formula & case & functional & remark & harmonic frequency [cm^-1] \\
\hline
OH-terminated α-cristobalite SiO$_{2}$(101) with 4.9 single Si-OH groups per nm² & band of the symmetric N-C stretch of CH3 bonded to N (the lower in wavenumber of 2 such; one mode per cell) at the reacting site after the step Hf-O-H* + SiH(NMe2)3 → Hf-O-SiH(NMe2)2* + HNMe2 (earlier: HfCl4 binds at O-H and loses Cl as HCl, then H2O replaces the grafted group's Cl with OH, releasing HCl (three times)), 1.6 nm² cell & r²SCAN+rVV10 & such values missed their lab check in r2SCAN+rVV10; the product may have lower forms & 956 \\